Simulation summary

GaGe2Bi (space group I-42d), (110) surface, 10.6 Å film by HSEsol => mean density of states in a window of roughly ±0.2 eV centred on EF 0.098 states/eV per atom
Zr4SnPN2 (space group P-6m2, no. 187), neutral missing Sn atom, 32-atom cell, chemical potentials of the pure elements by DFT-LDA (remark: doubtful: it includes the strain energy of another functional's geometry) => energy of formation 2.60 eV